{"formula": "wurtzite AlN", "sg": "P63mc", "case": "Ca on Al's site next to Hf on Al's site, charge +1, spin 1/2, about C1 symmetry, nucleus: Ca with 5 N at 2.16 to 2.76 Å, part of the defect, 2.19 Å from the atom with the most spin", "xc": "r²SCAN on HSE06 geometries", "remark": "the sign means little, as η is near 1", "calcium-43 NQCC [MHz]": 2.73}
{"formula": "alpha-gallium nitride", "case": "complex of Ca incorporated on the Ga sublattice and Mn incorporated on the Ga sublattice, charge -1, spin 2, about Cs symmetry, nucleus: Ca with 4 N at 2.22 to 2.26 Å, part of the defect, 3.15 Å from the atom with the most spin", "xc": "DD-PBE0 on HSE06 geometries", "calcium-43 NQCC [MHz]": -0.84, "Voronoi spin population of the atom [electrons]": 0.003}
{"formula": "monoclinic zirconia", "case": "complex of Ca incorporated on the Zr sublattice and Ta incorporated on the Zr sublattice, charge 0, spin 1/2, about C1 symmetry, nucleus: Ca with 7 O at 2.25 to 2.41 Å, part of the defect, 2.28 Å from the atom with the most spin", "xc": "PBEsol on HSE06 geometries", "remark": "this charge is never the stable one", "calcium-43 NQCC [MHz]": 1.51, "Voronoi spin population of the atom [electrons]": -0.002}
{"formula": "beta-gallium oxide", "case": "complex of Ca incorporated on the Ga sublattice and Li incorporated on the Ga sublattice, charge 0, spin 1/2, on the Ga site with 4 O at a mean 1.84 Å and the Ga site with 6 O at a mean 2.00 Å, about C1 symmetry, nucleus: Ca with 6 O at 2.15 to 2.44 Å, part of the defect, 2.43 Å from the atom with the most spin", "xc": "DD-PBE0 on HSE06 geometries", "calcium-43 NQCC [MHz]": -5.47, "Voronoi spin population of the atom [electrons]": 0.001}
{"formula": "cubic yttrium oxide", "sg": "Ia3̄", "case": "complex of Ca incorporated on the Y sublattice and Ge incorporated on the Y sublattice, charge +1, spin 1/2, on the Y site with 6 O at a mean 2.28 Å and the Y site with 6 O at a mean 2.28 Å, about C1 symmetry, nucleus: Ca with 6 O at 2.32 to 2.60 Å, part of the defect, 2.38 Å from the atom with the most spin", "xc": "r²SCAN on HSE06 geometries", "calcium-43 NQCC [MHz]": -4.35, "Voronoi spin population of the atom [electrons]": -0.004}
{"formula": "m-hafnium oxide", "case": "complex of Ca incorporated on the Hf sublattice and F incorporated on the O sublattice, charge 0, spin 1/2, on the O site with 3 Hf at a mean 2.08 Å, about C1 symmetry, nucleus: Ca with 1 F at 2.23 Å and 6 O at 2.25 to 2.38 Å, part of the defect, 2.35 Å from the atom with the most spin", "xc": "PBEsol on HSE06 geometries", "remark": "this charge is never the stable one; the sign means little, as η is near 1", "calcium-43 NQCC [MHz]": 3.10}
{"formula": "sapphire (alumina)", "case": "complex of Ca incorporated on the Al sublattice and N incorporated on the O sublattice, charge -1, spin 1/2, about C1 symmetry, nucleus: Ca with 5 O at 2.07 to 2.29 Å and 1 N at 2.31 Å, part of the defect, 2.31 Å from the atom with the most spin", "xc": "DFT-HSE06", "calcium-43 NQCC [MHz]": -4.43, "electric field gradient asymmetry parameter": 0.25, "Voronoi spin population of the atom [electrons]": 0.028, "N_s↑ − N_s↓ in the atom's PAW sphere [electrons]": 0.007, "p-projected spin magnetization within the atom's PAW sphere [electrons]": 0.007, "d-orbital spin population in the atom's PAW sphere [electrons]": 0.013}